With rev-vdW-DF2, we obtain for an ordered monolayer of the carboxylic acid C13H10O2 (R-COOH → RCOO* + ½ H2, R = biphenyl-4-yl) on clean NiAl(110) surface (packing density 4.33 molecules/nm², 2 per supercell) (remark: this kind of calculation missed its lab check; such changes were mostly too negative) a WF shift vs. uncoated substrate of -2.05 eV.
Calculations on an ordered monolayer of the phosphonic acid C8H19O3P (R-PO(OH)2 → RPO3H* + ½ H2, R = octyl) on bare Al(111) substrate (packing density 4.15 molecules/nm², 2 per supercell) with optB88-vdW on rev-vdW-DF2 geometries (remark: this kind of calculation missed its lab check; such changes were mostly too negative; noisy by about 0.05 eV; a thicker slab binds a little more weakly) yield a WF shift vs. uncoated substrate of -1.76 eV.
With r²SCAN+rVV10 on rev-vdW-DF2 geometries, we obtain for an ordered monolayer of the amine C8H19N (R-NH2 → RNH2*, R = octyl) on bare Pd(111) (3.81 molecules per nm², 1 per cell) (remark: this kind of calculation missed its lab check; r2SCAN+rVV10's magnetism here may be an artefact; such changes were mostly too negative) a WF shift vs. uncoated substrate of -2.74 eV.
With optB88-vdW on rev-vdW-DF2 geometries, we obtain for an ordered monolayer of the carboxylic acid C7H6O2 (R-COOH → RCOO* + H*, R = phenyl, H* on a surface anion) on bare tetragonal SrTiO3(001), SrO-ended (packing density 3.3 molecules/nm², 1 per supercell) (remark: this kind of calculation missed its lab check; such changes were mostly too negative) a WF shift vs. uncoated substrate (flat-band vacuum-level step) of 1.34 eV.
With r²SCAN+rVV10 on rev-vdW-DF2 geometries, we obtain for an ordered monolayer of the aminosilane C10H17NSi (O-H* + R-SiMe2(NMe2) → O-SiMe2R* + HNMe2, R = phenyl) on hydroxylated rutile SnO2(110), with 4.7 terminal OH and 4.7 bridging OH per nm² (2.33 molecules per nm², 1 per cell) (remark: this kind of calculation missed its lab check; sensitive to the slab's thickness; such changes were mostly too negative) a WF shift vs. uncoated substrate (flat-band vacuum-level step) of -0.28 eV.
Calculations on an ordered monolayer of the carboxylic acid C11H5F17O2 (R-COOH → RCOO* + ½ H2, R = 1H,1H,2H,2H-perfluorodecyl) on bare Au(111) (2.75 molecules per nm², 1 per cell) with optB88-vdW on rev-vdW-DF2 geometries (remark: this kind of calculation missed its lab check; such changes were mostly too negative; noisy by about 0.05 eV; without the herringbone reconstruction) yield a WF shift vs. uncoated substrate of 0.25 eV.
Calculations on an ordered monolayer of the thiol C11H24OS (R-SH → RS* + ½ H2, R = 11-hydroxyundecyl) on bare Ag(111) substrate (packing density 3.97 molecules/nm², 2 per supercell) with optB88-vdW on rev-vdW-DF2 geometries (remark: this kind of calculation missed its lab check; without the metal adatoms that real thiolates bind; such changes were mostly too negative; noisy by about 0.05 eV) yield a WF shift vs. uncoated substrate of -0.34 eV.
With optB88-vdW on rev-vdW-DF2 geometries, we obtain for an ordered monolayer of the phosphonic acid C12H11O3P (R-PO(OH)2 → RPO3H* + H*, R = biphenyl-4-yl, H* on a surface anion) on clean monoclinic ZrO2(-111) (packing density 2.25 molecules/nm², 1 per supercell) (remark: this kind of calculation missed its lab check; such changes were mostly too negative; protons moved, so the layer isn't quite the equation's product) a WF shift vs. uncoated substrate (flat-band vacuum-level step) of -1.28 eV.
Calculations on an ordered monolayer of the carboxylic acid C11H5F17O2 (R-COOH → RCOO* + ½ H2, R = 1H,1H,2H,2H-perfluorodecyl) on clean Ta-terminated θ-TaN(0001) (packing density 3.36 molecules/nm², 1 per supercell) with r²SCAN+rVV10 on rev-vdW-DF2 geometries (remark: this kind of calculation missed its lab check; such changes were mostly too negative; a carboxylate has bent over, and binds through its carbon too) yield a WF shift vs. uncoated substrate of -0.68 eV.
With optB88-vdW on rev-vdW-DF2 geometries, we obtain for an ordered monolayer of the thiol C4H10S (R-SH → RS* + H*, R = butyl, H* on a surface anion) on clean β-Ga2O3(010) slab (packing density 2.91 molecules/nm², 2 per supercell) (remark: this kind of calculation missed its lab check; such changes were mostly too negative) a WF shift vs. uncoated substrate (flat-band vacuum-level step) of -1.14 eV.
With BEEF-vdW on rev-vdW-DF2 geometries, we obtain for an ordered monolayer of the amine C4H11N (R-NH2 → RNH2*, R = butyl) on bare WC(0001), ending in W (packing density 4.55 molecules/nm², 1 per supercell) (remark: this kind of calculation missed its lab check; such changes were mostly too negative) a WF shift vs. uncoated substrate of -2.71 eV.
Calculations on an ordered monolayer of the amine C10H6F17N (R-NH2 → RNH2*, R = 1H,1H,2H,2H-perfluorodecyl) on bare Cu(100) substrate (packing density 2.63 molecules/nm², 1 per supercell) with BEEF-vdW on rev-vdW-DF2 geometries (remark: this kind of calculation missed its lab check; such changes were mostly too negative) yield a WF shift vs. uncoated substrate of -0.89 eV.
With r²SCAN+rVV10 on rev-vdW-DF2 geometries, we obtain for an ordered monolayer of the alkyne C12H5F17 (R-C≡CH → RCC* + ½ H2, R = 1H,1H,2H,2H-perfluorodecyl) on bare Co(0001) (3.17 molecules per nm², 1 per cell) (remark: this kind of calculation missed its lab check; such changes were mostly too negative) a WF shift vs. uncoated substrate of -0.02 eV.
With r²SCAN+rVV10 on rev-vdW-DF2 geometries, we obtain for an ordered monolayer of the amine C18H39N (R-NH2 → RNH2*, R = octadecyl) on bare Rh(111) (4.6 molecules per nm², 2 per cell) (remark: this kind of calculation missed its lab check; such changes were mostly too negative) a WF shift vs. uncoated substrate of -3.16 eV.
Calculations on an ordered monolayer of the aminosilane C10H16F9NSi (O-H* + R-SiMe2(NMe2) → O-SiMe2R* + HNMe2, R = 1H,1H,2H,2H-perfluorohexyl) on hydroxylated α-Al2O3(0001), with 15.3 bridging OH per nm² (3.41 molecules per nm², 2 per cell) with r²SCAN+rVV10 on rev-vdW-DF2 geometries (remark: this kind of calculation missed its lab check; such changes were mostly too negative) yield a WF shift vs. uncoated substrate (flat-band vacuum-level step) of 2.44 eV.
Calculations on an ordered monolayer of the thiol C11H22S (R-SH → RS* + ½ H2, R = undec-10-enyl) on bare Ni(111) (3.85 molecules per nm², 1 per cell) with rev-vdW-DF2 (remark: this kind of calculation missed its lab check; such changes were mostly too negative) yield a WF shift vs. uncoated substrate of -1.11 eV.
Calculations on an ordered monolayer of the amine C12H27N (R-NH2 → RNH2*, R = dodecyl) on hexagonal La2O3, clean (0001) surface (packing density 4.99 molecules/nm², 2 per supercell) with optB88-vdW on rev-vdW-DF2 geometries (remark: this kind of calculation missed its lab check; such changes were mostly too negative) yield a WF shift vs. uncoated substrate (flat-band vacuum-level step) of -1.42 eV.
With BEEF-vdW on rev-vdW-DF2 geometries, we obtain for an ordered monolayer of the alcohol C8H18O (R-OH → RO* + H*, R = octyl, H* on a surface anion) on anatase-type TiO2 with a clean exposed (101) plane (packing density 3.45 molecules/nm², 2 per supercell) (remark: this kind of calculation missed its lab check; such changes were mostly too negative; protons moved, so the layer isn't quite the equation's product) a WF shift vs. uncoated substrate (flat-band vacuum-level step) of -1.81 eV.
With rev-vdW-DF2, we obtain for an ordered monolayer of the silanetriol C10H7F17O3Si (O-H* + R-Si(OH)3 → O-Si(OH)2R* + H2O, R = 1H,1H,2H,2H-perfluorodecyl) on α-quartz SiO2(10-10) with 7.6 vicinal silanols per nm² (packing density 2.55 molecules/nm², 2 per supercell) (remark: this kind of calculation missed its lab check; such changes were mostly too negative; the silanes aren't cross-linked) a WF shift vs. uncoated substrate (flat-band vacuum-level step) of 0.21 eV.
Calculations on an ordered monolayer of the alkene C12H7F17 (Si-H* + R-CH=CH2 → Si-CH2CH2R*, R = 1H,1H,2H,2H-perfluorodecyl) on (110)-oriented silicon passivated with one hydrogen atom on each topmost atom (packing density 3.19 molecules/nm², 2 per supercell) with rev-vdW-DF2 (remark: this kind of calculation missed its lab check; such changes were mostly too negative) yield a WF shift vs. uncoated substrate (flat-band vacuum-level step) of 0.61 eV.
Calculations on an ordered monolayer of the thiol C6H6S (R-SH → RS* + ½ H2, R = phenyl) on bare Ir(111) (5.24 molecules per nm², 2 per cell) with optB88-vdW on rev-vdW-DF2 geometries (remark: this kind of calculation missed its lab check; such changes were mostly too negative; noisy by about 0.05 eV) yield a WF shift vs. uncoated substrate of -2.58 eV.
With rev-vdW-DF2, we obtain for an ordered monolayer of the thiol C6HF5S (R-SH → RS* + H*, R = pentafluorophenyl, H* on a surface anion) on adsorbate-free wurtzite-structure ZnO(10-10) (packing density 2.39 molecules/nm², 2 per supercell) (remark: this kind of calculation missed its lab check; such changes were mostly too negative) a WF shift vs. uncoated substrate (flat-band vacuum-level step) of 0.26 eV.
With BEEF-vdW on rev-vdW-DF2 geometries, we obtain for an ordered monolayer of the phosphonic acid C10H6F17O3P (R-PO(OH)2 → RPO3* + H2, R = 1H,1H,2H,2H-perfluorodecyl) on bare Ta(110) substrate (packing density 3.26 molecules/nm², 1 per supercell) (remark: this kind of calculation missed its lab check; such changes were mostly too negative) a WF shift vs. uncoated substrate of -0.76 eV.
With rev-vdW-DF2, we obtain for an ordered monolayer of the alcohol C12H26O (R-OH → RO* + ½ H2, R = dodecyl) on bare Pt(111) substrate (packing density 3.75 molecules/nm², 1 per supercell) (remark: this kind of calculation missed its lab check; such changes were mostly too negative) a WF shift vs. uncoated substrate of -1.12 eV.
Calculations on an ordered monolayer of the phosphonic acid C8H19O3P (R-PO(OH)2 → RPO3H* + ½ H2, R = octyl) on bare Re(0001) substrate (packing density 3.81 molecules/nm², 1 per supercell) with rev-vdW-DF2 (remark: this kind of calculation missed its lab check; such changes were mostly too negative) yield a WF shift vs. uncoated substrate of -2.45 eV.
Calculations on an ordered monolayer of the phosphonic acid C4H11O3P (R-PO(OH)2 → RPO3H* + H*, R = butyl, H* on a surface anion) on bare MgO(100) (4.55 molecules per nm², 2 per cell) with BEEF-vdW on rev-vdW-DF2 geometries (remark: this kind of calculation missed its lab check; such changes were mostly too negative; protons moved, so the layer isn't quite the equation's product; the molecules pull a cation off the surface, and may etch it) yield a WF shift vs. uncoated substrate (flat-band vacuum-level step) of -0.58 eV.
Calculations on an ordered monolayer of the carboxylic acid C12H24O2 (R-COOH → RCOO* + H*, R = undecyl, H* on a surface anion) on bare AlN(10-10) (4.32 molecules per nm², 2 per cell) with rev-vdW-DF2 (remark: this kind of calculation missed its lab check; such changes were mostly too negative) yield a WF shift vs. uncoated substrate (flat-band vacuum-level step) of -0.58 eV.
With optB88-vdW on rev-vdW-DF2 geometries, we obtain for an ordered monolayer of the phosphonic acid C12H27O3P (R-PO(OH)2 → RPO3H* + ½ H2, R = dodecyl) on bare Ti(0001) substrate (packing density 3.85 molecules/nm², 2 per supercell) (remark: this kind of calculation missed its lab check; r2SCAN+rVV10's magnetism here may be an artefact; such changes were mostly too negative; noisy by about 0.05 eV; a packing that reacted further is lower, so the layer may not last; without spin, though the layer may be magnetic) a WF shift vs. uncoated substrate of -2.05 eV.